Simulation summary

interstitial H in amorphous InGaZnO4 (cooled at 3 K/ps), mean over sites
functional: HSE06
remark: a learned potential made the glass; not checked against measurements; leaves out levels buried in the valence band, so may be too shallow; some of its traps are shallow in r2SCAN, and may ionise in a larger cell
filled Kohn-Sham defect level relative to the conduction band minimum (charge -1, as a hydroxyl beside two trapped electrons): -0.88 eV